compound; system; method; remark; result
a bilayer of BiTeI (Te-Bi-I from the bottom) in AbC AcB stacking; sites lettered from the bottom, anions in capitals; HSE06 on r2SCAN+rVV10 geometries; not checked against measurements; calculated energy band gap 1.7 eV
tetragonal P42/nmc Hf0.5Zr0.5O2 with Sc and Mo substituting 12.5% and 6.25% of the cations, respectively; unstressed, disorder represented by a single Hf13Zr13Sc4Mo2O64 quasirandom cell; HSE06 on r2SCAN+rVV10 geometries; not checked against measurements; calculated energy band gap (counting any defect levels) 3.6 eV
zinc blende GaN co-doped with 37.5% Zn and 12.5% Mo on the cation sites; unstressed, disorder represented by a single Ga24Zn18Mo6N48 quasirandom cell; r2SCAN+rVV10; the same calculation in HSE06 missed its lab check; calculated energy band gap (counting any defect levels) 0.5 eV
tetragonal (P42/nmc) HfO2 with Y on 3.12% of the cation sites and V on 3.12% of the cation sites; stress-free, one quasi-random Hf30YVO64 cell; GGA-PBEsol; "not checked against measurements; the tetragonal cell is distorted, and is tetragonal only on average"; calculated energy band gap (counting any defect levels) 2.3 eV
polar orthorhombic (Pca21) Hf0.5Zr0.5O2 with Ce on 12.5% of the cation sites; (001) film at -2% biaxial strain, one quasi-random Hf14Zr14Ce4O64 cell, uniform polarization reversal through the tetragonal structure; HSE06 on r2SCAN+rVV10 geometries; -; calculated energy band gap (at the transition state) 4.1 eV
Ge/Sn-codoped ZrO2 in the antipolar Pbca phase, 3.12 cation% Ge and 3.12 cation% Sn; unstressed, disorder represented by a single Zr30GeSnO64 quasirandom cell; HSE06 on r2SCAN+rVV10 geometries; not checked against measurements; calculated energy band gap (counting any defect levels) 5.0 eV
polar orthorhombic (Pca21) Hf0.5Zr0.5O2 with Sn on 6.25% of the cation sites; (111) film, +2% epitaxial strain, one Hf15Zr15Sn2O64 SQS supercell; HSE06 on r2SCAN+rVV10 geometries; not checked against measurements; calculated energy band gap (counting any defect levels) 5.4 eV
polar orthorhombic (Pca21) Hf0.5Zr0.5O2 with Y on 12.5% of the cation sites and compensating vacancies on 3.12% of the O sites; clamped to the polar phase's (001) plane at +2% biaxial strain, in its own lowest orientation, one quasi-random Hf14Zr14Y4O62 cell; HSE06 on r2SCAN+rVV10 geometries; not checked against measurements; calculated energy band gap (counting any defect levels) 5.3 eV